Q: What does r²SCAN+rVV10 give for the band of the scissor of PH2 bonded to Si (one mode per cell) at the reacting site after the step PH3(g) → PH2* + H* (at the two atoms of one dimer (bare Si and bare Ge)) on clean, 2×1-reconstructed (001) face of silicon (2.4 nm² cell) (remark: not checked against measurements; this method's intensities are noisy on Si and Ge, and weak ones by twofold or more; the product may have lower forms)?
A: The infrared intensity (per cell, field normal to the surface) is 2.5 km/mol.

Task: estimate the DFT-PBEsol result for the band of the symmetric C-H stretch of CH3 bonded to N (mixed with the C-H stretch of CH2 bonded to C and N; one mode per cell) at the reacting site after the step N-H* + Hf(NEtMe)4 → N-Hf(NEtMe)3* + HNEtMe on (0001)-oriented β-Si3N4 with 6.0 NH2 and 6.0 NH surface species per nm² (1.5 nm² cell) (remark: not checked against measurements; the product may have lower forms; rough, from few k-points).
Answer: infrared intensity (per cell, summed over both in-plane directions) 24 km/mol

Q: What does rev-vdW-DF2 give for the band of the bend of OH bonded to Si (mixed with the motion of the slab's own bonds; the 2nd highest in wavenumber of 3 such; one mode per cell) at the reacting site before the step Hf-O-H* + HfCl4 → Hf-O-HfCl3* + HCl (earlier: HfCl4 binds at O-H and loses Cl as HCl, then H2O replaces the grafted group's Cl with OH, releasing HCl (three times)) on low-cristobalite SiO2(101) (single-silanol coverage: 4.9 nm⁻²) (1.6 nm² cell) (remark: not checked against measurements)?
A: The infrared intensity (per cell, field normal to the surface) is 3.4 km/mol.